{"compound": "Ba₂CuO₄", "space_group": "I4/mmm", "method": "DFT (r2SCAN)", "total magnetic moment per atom [μ_B/atom]": 0.00}
{"compound": "langbeinite-type K₂Mg₂Be₃F₁₂", "method": "DFT (r2SCAN)", "total magnetic moment per atom [μ_B/atom]": 0.00}
{"compound": "ZrBrCl", "space_group": "P6̄m2", "method": "vdW-DF-cx", "total magnetic moment per atom [μ_B/atom]": 0.00}
{"compound": "nickel hydride", "space_group": "P6₃/mmc", "method": "DFT (r2SCAN)", "total magnetic moment per atom [μ_B/atom]": 0.00}